DFT results

formula, symmetry, system, expt., theory, remark, result
rhombohedral Cs3PS3, #160, "V_{Cs}^× defect, 28-atom cell", -, DFT-PBEsol, doubtful: the cell isn't fully relaxed, calculated widest gap near the Fermi level 2.172 eV; calculated gap between filled and empty levels 0.000 eV
orthorhombic MnFeAl12, #38, "V_{Al}^× defect (next to 9 Al and 2 Mn), 28-atom cell", -, DFT-PBEsol, -, density of states within about 0.4 eV of the Fermi level 0.406 states/eV per atom; spin polarisation near the Fermi level -5.69 %; net spin moment of the cell 0.559 μB; largest spin moment on one atom 0.371 μB
orthorhombic TiRu3P2, #26, -, -, r²SCAN+D3(BJ), doubtful: it includes the strain energy of another functional's geometry, formation energy -0.87 eV per atom
tetragonal AgRh5Se8, #119, "V_{Rh}^× defect (4-fold site), 28-atom cell, from the pure elements", -, PET-MAD-S 1.6 (machine-learned potential), -, formation energy 0.90 eV
Y2TaNbN4O2, C2, -, -, DFT-PBEsol, -, mean distance from Ta to its 6 nearest neighbours 2.051 Å; mean distance from Nb to its 6 nearest neighbours 2.053 Å
tetragonal PtAlO4, #109, "V_{Al}^× defect, 24-atom cell, from the pure elements", -, DFT-PBEsol, -, formation energy 11.59 eV
hexagonal Mg5Ni, #189, -, -, r²SCAN+rVV10, -, density of states within about 0.4 eV of the Fermi level 0.423 states/eV per atom
monoclinic Sn2TiS4TeSe, #8, -, -, HSE06+D3(BJ), -, calculated band gap 0.00 eV
NbPd8, -, "(100) film, about 8 Å thick ({110} on the underlying cubic axes)", -, DFT-r2SCAN, -, work function 4.75 eV
trigonal Ta3MoC2, #156, "V_{Mo}^× defect, 24-atom cell, from the pure elements", -, DFT-PBEsol, -, formation energy 4.32 eV
rhombohedral BaCu, #166, -, -, DFT-r2SCAN, -, lattice constant a 4.461 Å; lattice constant c 25.00 Å; density 4.645 g/cm³; mean distance to the nearest neighbour 2.937 Å; shortest distance between two atoms 2.576 Å
Ca3PdIn3Ge2, P31m, "neutral Pd-on-Ge antisite, 27-atom cell, from the pure elements", -, DFT-r2SCAN, -, formation energy -0.23 eV
monoclinic GaAl2Te3, #12, "sheet, 1 layer", -, r²SCAN+rVV10, -, calculated band gap 1.99 eV
monoclinic SrAgVTe3, #11, -, -, DFT-r2SCAN, -, shortest distance between two atoms 2.747 Å
La8RhGe5, I-4, "neutral Rh-on-La antisite (9-fold site), 28-atom cell, from the pure elements", -, r²SCAN+SOC, doubtful: it includes the strain energy of another functional's geometry, formation energy 1.74 eV
monoclinic Tb3Y2Ru2O12, #12, -, -, DFT-PBEsol, -, mean distance from Y to its 6 nearest neighbours 2.309 Å; mean distance from Tb to its 6 nearest neighbours 2.264 Å
trigonal diarsenic triselenide, #164, -, As2Se3 (phase not stated): electron mass = 0.36 m_e, r²SCAN+D3(BJ), -, mean electron effective mass 0.14 electron masses
Co2Pt2NiAl, -, "(010) film, about 7 Å thick (on the ordered crystal's own axes), with Cu for the outermost Al", -, DFT-r2SCAN, -, work function 4.80 eV
CuSbSe, P213, -, -, DFT-r2SCAN, -, Poisson's ratio (Hill average) 0.431
trigonal Mg2VI6, #162, -, -, r²SCAN+D3(BJ), -, volume 33.6 Å³ per atom
orthorhombic Cd3ZnTe4, #26, -, -, SOGGA, -, hole mass (harmonic mean over directions) 0.171 m_e
rhombohedral barium bismuth oxide (11-20) surface, -, 12.4 Å film, -, DFT-HSE06, -, electron affinity 3.68 eV
monoclinic Y2ZnSn (010) surface, #11, 4.2 Å film, -, BEEF-vdW, -, work function 3.32 eV
trigonal LaAgCdP2, #156, "V_{P}^× defect (next to 3 Ag, 1 Cd and 3 La), 45-atom cell, from the pure elements", -, DFT-r2SCAN, -, formation energy 2.87 eV
Rh4Ni3Ge, I4/mmm, "(100) surface, 3.8 Å film", -, PET-OMat-S (machine-learned potential), -, surface energy 1.90 J/m²
tetragonal Hg4ZnS5 (100) surface, #119, 8.1 Å film, -, HSE12, -, ionization potential 6.29 eV
monoclinic TiPt3Se8, #10, -, -, r²SCAN+D3(BJ), -, calculated band gap 0.00 eV
NpI3, Cmcm, "sheet, 1 layer", -, rVV10+SOC, -, net magnetic moment 0.94 μB per atom
cubic Mo6CoAg, #200, -, -, DFT-HSE06, -, density of states within about 0.4 eV of the Fermi level 0.553 states/eV per atom; spin polarisation near the Fermi level -2.47 %; largest spin moment on one atom 2.323 μB
tetragonal Ca2Cu4AlGe3, #115, "Al_{Cu}^× defect (site 3 of 3), 30-atom cell", -, HSE12s, doubtful, density of states within about 0.4 eV of the Fermi level 0.288 states/eV per atom
Cd4ZnSeTe4, I-4m2, "(100) surface, 4.5 Å film", -, DFT-HSE06, -, ionization potential 5.86 eV
monoclinic Sc3Hf2NbN6 (010) surface, #12, 14.1 Å film, -, r²SCAN+D3(BJ), doubtful: it includes the strain energy of another functional's geometry, surface energy 3.45 J/m²